{"formula": "O_i in the interfacial region of SiO2 on Si(110)", "case": "on the a-SiO2 side, 4.8 Å from interface 1, bonds to Si: 2 at charge 0, 2 at charge -2", "xc": "TASK", "remark": "one site in one model; a metastable level in HSE06; the defect moves or rebonds away from this site; its depth differs with its charge; the same calculation in HSE06 missed its lab check", "ε(0/-1) − E_VBM, Si [eV]": 0.45}
{"formula": "the reaction WOCl4(g) + 3 HCOOH(g) → W(s) + 3 CO2(g) + 4 HCl(g) + H2O(g)", "xc": "ωB97M(2) with measured sublimation enthalpies", "remark": "the same calculation in ωB97M-V missed its lab check", "enthalpy change of the reaction at 298 K [eV]": 0.54}
{"formula": "amorphous In-Ga oxide (In:Ga = 1:2)", "case": "In atom (with a share of the trapped electrons; neighbours O at 2.14, 2.23, 2.25 and 2.30 Å; nearest metal Ga at 2.77 Å; 2.23 Å from the defect) at an O vacancy holding one H (charge -1; as H on metal; the missing O was bonded to 3 Ga; nearest metals Ga at 1.6 Å, In at 2.2 Å, Ga at 2.3 Å, Ga at 2.9 Å and Ga at 3.4 Å)", "xc": "LAK ΔSCF on r2SCAN geometries", "remark": "not checked against measurements; a learned potential made the glass; metals trap two of the electrons, and in HSE06 such forms are almost never as stable as charge +1; without the cell's charged background, about 0.2 eV higher per unit of positive charge", "In 3d BE shift vs. mean In BE of the defect-free film [eV]": -0.52}
{"formula": "the reaction Si2H6* → 2 SiH3* on Ru(10-15) precovered with 2.4 Me-amd per nm²", "case": "1.69 nm² cell, Me-amd: N,N'-dimethylacetamidinate", "xc": "harmonic transition-state theory on RPBE//rev-vdW-DF2", "remark": "an adsorbed state may be short-lived; the barrier may be far too high, as the path may not begin at the reactant's lowest pose; only an estimate, as no saddle converged", "base-10 logarithm of the per-site reverse rate constant in s⁻¹ at 300 °C and unit coverages": -2.0}
{"formula": "Si2H6* dissociation into SiH3SiH2* and H* on Si-terminated NbSi2(10-12) with 9.1 preadsorbed Cl atoms per nm²", "case": "1.53 nm² surface supercell", "xc": "rev-vdW-DF2", "remark": "this method missed its lab check on clean surfaces' barriers; the surface itself rearranges; the layer rearranges into a lower form than its reference; the layer rearranges into a higher form than its reference, and a lower one may exist; an adsorbed state may be short-lived; the layer has a lower arrangement that the search missed; counts from the reactant's rearranged layer; the top may be too high, as its layer is in a higher form than the reactant's; the search may have missed a lower arrangement of the layer; may include a further rebuilding of the surface; the barrier may be far too high, as the top wasn't joined to the reactant; getting through the layer probably has a higher barrier; no saddle, as the path falls straight to the products", "proposed-path E_max relative to infinitely separated product adsorbates [eV]": 0.92}
{"formula": "HfZrO4", "sg": "Pc", "case": "strontium-carbon pair (Sr_{Hf}–C_{O}), ordered alloy, ground-state structure in each charge state", "xc": "r2SCAN meta-GGA", "remark": "not checked against measurements", "lowest diagonal component of the elastic dipole tensor in its principal axes, for charge state -2 and a Fermi level at the valence band edge (positive if it swells the crystal) [eV]": 16.6, "middle of the three eigenvalues of the elastic dipole P, charge state q = -2, Fermi level pinned at the VBM, P > 0 for expansion [eV]": 22.6, "elastic dipole tensor, max. principal value (q = -2, E_F at VBM, > 0 for expansion) [eV]": 34.7}
{"formula": "Al", "sg": "Fm-3m", "case": "dissolved W", "xc": "optB86b-vdW on r2SCAN geometries", "remark": "the same calculation in r2SCAN missed its lab check on differences between solutes", "activation energy for vacancy-mediated diffusion at equilibrium, referenced to the most stable site [eV]": 2.91}
{"formula": "α-cristobalite SiO2(101) with a single-silanol density of 4.9 nm⁻²", "case": "band of the bend of OH bonded to Si (mixed with the Si-O stretch of OH bonded to Si; motion of the slab's own bonds; the higher in wavenumber of 2 such; 4 modes per cell), 1.6 nm² supercell", "xc": "r2SCAN+rVV10", "relative contribution of the named vibration to the band [%]": 63}
{"formula": "substitutional Sb on the Ru site in amorphous Ru50Ta50", "case": "mean of the per-site values", "xc": "PBEsol on r2SCAN geometries", "remark": "not checked against measurements; a learned potential made the glass; only 2 sites gave a value", "substitutional defect formation energy (bulk Sb and bulk Ru reservoirs) [eV]": 0.52}
{"formula": "CHC* dissociation into CH* and C* on the Al-terminated Ni2Al3(10-11) surface", "xc": "harmonic transition-state theory on rev-vdW-DF2", "remark": "this method missed its lab check on barriers", "log10 of the rate constant of the forward reaction in s⁻¹ at 200 °C": -1.3, "log10 of the rate constant of the forward reaction in s⁻¹ at 300 °C": 1.2, "log10 of the rate constant of the forward reaction in s⁻¹ at 400 °C": 2.9, "base-10 logarithm of the per-site reverse rate constant in s⁻¹ at 300 °C and unit coverages": -12.2}
{"formula": "F-43m phase of ZnSe with Ga-for-Zn substitution at 6.25% of the Zn positions (doping level 1.4×10²¹ cm⁻³)", "case": "periodic dopants in charge state q = 0, undoped lattice parameters from r2SCAN, w/o SOC", "xc": "LAK on r2SCAN geometries", "remark": "not checked against measurements", "theoretical undoped host band gap [eV]": 2.324}
{"formula": "gaseous MoCl2(PMe3)2", "case": "name: dichlorobis(trimethylphosphine)molybdenum", "xc": "binary-encounter-Bethe (BEB) theory on G0W0 levels//ωB97X-D3(BJ)", "remark": "not checked against measurements; a ground state's spin is unsure", "total ionisation cross section σ_ion for 8 eV electrons [Å²]": 0.343, "total ionisation cross section σ_ion for 10 eV electrons [Å²]": 1.49, "total ionisation cross section σ_ion for 12 eV electrons [Å²]": 4.23, "total ionisation cross section σ_ion for 15 eV electrons [Å²]": 9.68, "total ionisation cross section σ_ion for 20 eV electrons [Å²]": 19.7, "total ionisation cross section σ_ion for 30 eV electrons [Å²]": 32.7}